Computed values

* InGaAl2O6 (indium gallium aluminum oxide) (#8): MACE-MPA-0+D3(BJ) (machine-learned potential) ΔH_f -2.4 eV atom⁻¹
* intermetallic Ba2HgBi2 (#72): GGA-PBEsol cell parameter a 7.331 Å, b-axis length 14.47 Å, unit cell dimension c 7.264 Å, density 7.699 g/cc, nearest-neighbor distance averaged over all atoms 3.159 Å, average bond length from Ba to its 8 closest atoms 3.588 Å